Within r2SCAN+rVV10, Cd2(OH)F3·H2O in P1 is found to have a net magnetic moment of 0.00 μB per atom.

LiCo2Ni in Immm was studied in r²SCAN, where its net magnetic moment equals 1.05 μB per atom.